First-principles data

Within HSE06, B1 AgBr is found to have a total magnetic moment per atom of 0.00 μ_B/atom.
Within PBE, intermetallic Cs3NaPb4 in Cmcm, no. 63 is found to have a total magnetic moment per atom of 0.00 μ_B/atom.
Within PBE, VBrCl2 in C2/m, no. 12 is found to have a total magnetic moment per atom of 0.50 μ_B/atom.
Within PBE, intermetallic ScNi3Zn2 in P6/mmm, no. 191 is found to have a total magnetic moment per atom of 0.00 μ_B/atom.